Computed values

compound	case	functional	remark	result
Rh^h-stacked bilayer WS2 (AbA AbA)	layers pressed together at 1 GPa, registry given from bottom to top, anions as capital letters	rev-vdW-DF2	not checked against measurements; sensitive to the choice of valence shells	energy (enthalpy) relative to AbA BcB stacking 99.95 meV per unit cell; interlayer spacing between the facing atomic planes 3.511 Å
R-type WSe2 homobilayer midway between the AbA BcB and AbA CaC registries	layers pressed together at 4 GPa, registry given from bottom to top, anions as capital letters	DFT (LDA)	not checked against measurements	energy (enthalpy) relative to AbA BcB stacking 47.13 meV per unit cell; interlayer spacing between the facing atomic planes 2.876 Å
R-type MoSe2 homobilayer midway between the AbA BcB and AbA CaC registries	layers pressed together at 8 GPa, registry given from bottom to top, anions as capital letters	r2SCAN+rVV10	not checked against measurements	energy (enthalpy) relative to AbA BcB stacking 61.28 meV per unit cell; interlayer spacing between the facing atomic planes 2.801 Å
parallel bilayer of MoS2 with its upper layer shifted 5/12 of the cell's long diagonal from AbA AbA stacking	under a vertical pressure of 4 GPa, sites lettered from the bottom, anions in capitals, AbA BcB is at 1/3	r2SCAN+rVV10	not checked against measurements	energy (enthalpy) relative to AbA BcB stacking 20.05 meV per unit cell; interlayer spacing between the facing atomic planes 2.825 Å; electrostatic potential step (vacuum above minus below) -69.2 mV